Simulation summary

HBr on NH2-functionalized α-cristobalite SiO2(101) (4.9 NH2 per nm²) (coverage 0.61 × 10¹⁴ cm⁻², molecular state) was studied in RPBE-D3//r2SCAN+rVV10 (remark: not checked against measurements; the surface is metastable, as it has a lower form; at best metastable, as a reacted form is lower in r2SCAN+rVV10), where its energy of adsorption, negative when adsorption is favorable equals -0.42 eV.

Within DD-PBE0 on HSE06 geometries, a complex of an oxygen interstitial and a silicon-on-carbon antisite (O_i–Si_C) in 4H-carborundum (4H polytype, charge -1, spin 1/2, on the hexagonal site of C, about Cs symmetry, nucleus: Si with 1 O at 1.82 Å and 4 Si at 2.15 to 2.24 Å, part of the defect and with the most spin) (remark: this charge is never the stable one; the isotropic part lacks core polarization) is found to have an isotropic hyperfine interaction with the ²⁹Si nucleus of -75.3 MHz and an anisotropic ²⁹Si hyperfine constant b (A∥ = a + 2b) of -17.6 MHz.

Within r2SCAN ΔSCF on r2SCAN+rVV10 geometries, a C atom (bonded to 3 H and C; one of 2 alike) of intact adsorbed ZnEt2 on bare cubic TaN(100), distorted (coverage 0.65 per nm²) (remark: not checked against measurements; the thin slab distorts; the surface is metastable, as it has a lower form; the slab is probably too thin, so it may be 0.4 eV off) is found to have a C 1s core-level shift vs. C bonded to 3 H and C in gaseous DEZ (adsorbate-free surface work function added) of -1.52 eV, an initial-state part of the C 1s shift (relative to C bonded to 3 H and C in gaseous ZnEt2, after adding the adsorbate-free surface's work function) of 0.70 eV and a final-state (screening) part of the C 1s shift (relative to C bonded to 3 H and C in gaseous ZnEt2, after adding the adsorbate-free surface's work function) of -2.22 eV.

Within DFT (r2SCAN), trigonal Pd2Al3 [P-3m1, no. 164] (D5₁₃ structure, (10-11)[-12-10] shear, all other stress components relaxed) (remark: the indices depend on the axes' setting, which may be turned 180° about c from the usual one) is found to have an ε_⊥ (normal to the slip plane) at shear strain γ = 21% of 0.1 %.

An O atom (bonded to 4 Zn; 3.72 Å from the defect) at an O vacancy (charge +2; the missing O was bonded to 1 Ga and 3 Zn; nearest metals Zn at 1.8 Å, Zn at 2.1 Å, Zn at 2.3 Å, Ga at 2.5 Å and Zn at 3.2 Å) in amorphous gallium-zinc oxide (1:5 Ga:Zn) was studied in DFT (r2SCAN) (remark: such values missed their lab check; a learned potential made the glass), where its ¹⁷O quadrupolar coupling constant C_Q equals 2.12 MHz and its EFG tensor asymmetry equals 0.44.

Within DD-PBE0 on HSE06 geometries, a complex of a phosphorus-on-silicon substitution and a lanthanum-on-hafnium substitution (P_Si–La_Hf) in zircon-type hafnium(IV) silicate (charge +1, spin 1/2, about C2v symmetry, nucleus: Si with 4 O at 1.61 to 1.62 Å, 4.18 Å from the atom with the most spin, mean of 2 alike) is found to have a N↑ − N↓ in the atom's Voronoi cell of -0.004 electrons.

A C atom (bonded to N and 3 C; one of 2 alike) of intact adsorbed SiH2(NHtBu)2 on hydroxyl-covered monoclinic ZrO2(-111) with a bridging OH density of 4.5 × 10¹⁴ cm⁻² (adsorbed at an areal density of 0.75/nm²) was studied in r2SCAN ΔSCF on r2SCAN+rVV10 geometries (remark: its lab check passed, but had no case like this; a bond of the surface opens), where its E_B(C 1s) (adsorbate-free surface E_vac = 0, calibrated to one experimental line) equals 290.62 eV.

An O atom (bonded to 2 In and 2 Zn; 3.03 Å from the defect) at an O vacancy holding one H (charge -1; as H on metal; the missing O was bonded to 3 In and 1 Zn; nearest metals Zn at 1.7 Å, In at 1.9 Å, In at 2.7 Å, Zn at 3.1 Å and In at 3.2 Å) in amorphous multicomponent oxide with In, Ga and Zn cations in a mole ratio of 5:1:6 was studied in HSE06 on r2SCAN geometries (remark: such values missed their lab check; a learned potential made the glass; metals trap two of the electrons, and in HSE06 such forms are almost never as stable as charge +1), where its ¹⁷O quadrupolar coupling constant C_Q equals -3.04 MHz.